First-principles data

* tetragonal TbCoGa5 (P4/mmm, no. 123), (100)-plane biaxial strain: +3.6%: PBE magnetic moment 0.81 μ_B/atom
* hexagonal MnS (P6_3/mmc, no. 194), [1-100], [0001] shear strain component = +3.38%: WC magnetic moment 0.00 μ_B/atom
* orthorhombic TlCoTiO4 (Pnma, no. 62): PBE+U magnetic moment 0.00 μ_B/atom
* trigonal MgCuO2 (P3m1, no. 156): LDA magnetic moment 0.06 μ_B/atom
* cubic PbRuO3 (Pm-3m, no. 221), under an applied pressure of 7.5 GPa: r2SCAN magnetic moment 0.41 μ_B/atom
* L21 TiCo2Mn: r2SCAN (remark: doubtful) magnetic moment 1.25 μ_B/atom
* Sr2TiMnSe6 (Fm-3m): TPSS magnetic moment 0.37 μ_B/atom
* W3VS7Se (P3m1): r²SCAN+rVV10 magnetic moment 0.08 μ_B/atom
* NiFI, 2D sheet: WC magnetic moment 0.61 μ_B/atom
* tetragonal NbCrN2 (P4/mmm, no. 123), +3% uniaxial deformation along [100], cell otherwise fixed: LDA magnetic moment 0.59 μ_B/atom
* hexagonal MnSe (P6_3/mmc, no. 194), +0.5% uniaxial strain parallel to [0001]: PBEsol magnetic moment 0.00 μ_B/atom
* rhombohedral ZnNiO2 (R-3m, no. 166), same cell size and shape as CdNiO2: BLYP magnetic moment 0.50 μ_B/atom